Task: estimate the r²SCAN-D4/SMD//B3LYP-D4 with no outer waters result for the aqueous speciation reaction [Si(H3SiO4)(OH)3] + H4SiO4 = [Si(H3SiO4)2(OH)2] + H2O (ligand, in any protonation state: silicate) (remark: not checked against measurements, and ωB97M-V/SMD's mean absolute error on binding constants is 8.1 log units).
Answer: log Keq at 25 °C 1.4

Q: What does LC-ωPBE-D3(BJ)/SMD//B3LYP-D4 with no outer waters give for the reaction [Ti(OH)4(H2O)2] + C2H8O7P2 ⇌ [TiO(C2H6O7P2)(H2O)3] + 2 H2O in aqueous solution (ligand, in any protonation state: 1-hydroxyethane-1,1-diphosphonate) (remark: not checked against measurements, and ωB97M-V/SMD's mean absolute error on binding constants is 8.1 log units)?
A: The log Keq at 25 °C is 21.0.